Simulation summary

molybdenite (molybdenum(IV) sulfide) in P6_3/mmc, #194, complex formed by phosphorus on the sulfur site and a missing sulfur atom (P_S–v_S), 2H polytype, at the measured lattice, charge -1, atom: Mo with 4 S at 2.37 to 2.39 Å and 1 P at 2.40 Å, 2.4 Å from the defect by r2SCAN ΔSCF (remark: such values missed their lab check, which had only other elements) → Mo 3d core-level shift (CLS) referenced to the ideal bulk crystal -0.79 eV, initial-state contribution to the Mo 3d core-level shift relative to the perfect crystal -0.73 eV, final-state contribution to the Mo 3d core-level shift relative to the perfect crystal -0.06 eV